Computed values

We ran r2SCAN on tetragonal Ba4PbTe5 (I4/mmm, #139) and found that its calculated smallest direct gap is 1.779 eV.